DFT results

MgZnSe2 (space group R-3m), neutral Se interstitial, 28-atom cell, from the pure elements by DFT (PBE) (remark: doubtful: it includes the strain energy of another functional's geometry) -> E_f 1.91 eV
NiSi, (001) film, about 11 Å thick, with Pt for the outermost Ni by DFT-LDA -> workfunction 4.83 eV
BeGeAs₂(112̄0) surface (space group R3m), film 5.7 angstroms in thickness by PBE+rVV10L -> theoretical band gap 0.00 eV
Ba4In2S5Te2 (space group P4/mbm), neutral In vacancy, 26-atom cell, from the pure elements by DFT-LDA (remark: doubtful: it includes the strain energy of another functional's geometry) -> E_f 4.80 eV
Hf2SnPbSi4O16 (space group Imm2) by DFT (PBEsol) (remark: doubtful: it includes the strain energy of another functional's geometry) -> formation energy from the elements -2.47 eV/atom
PbBrI (space group R3m), isolated sheet, 2 monolayers by vdW-DF-cx -> theoretical E_g^dir 2.654 eV
MnAl2O4 spinel (space group Fd-3m) by r2SCAN meta-GGA -> a 8.189 Å; vs expt.: a = 8.28 Å (spinel)
rutile stannic oxide by DFT (PBE) -> a 4.816 Å, cell length c 3.230 Å; vs expt.: a = 4.738, c = 3.188 Å (rutile, 299 K, X-ray diffraction)